Calculated properties

Calculations on SnZnS2 (space group P-6m2) (at 1 GPa) with rev-vdW-DF2 yield a volume of 26 Å³/atom. Calculations on CdZnW2O8 (space group P2) (-2% biaxial strain in the (001) plane) with PBE0@PBE yield a theoretical band gap of 5.4 eV. Calculations on GaTa (space group Cmmm) with MACE-MPA-0 (machine-learned potential) yield a lowest optical phonon at the zone centre (negative if imaginary) of 61.41 cm⁻¹. With DFT-PBE, we obtain for Ti7NiSi8 (space group Cm) a theoretical band gap of 0.0 eV.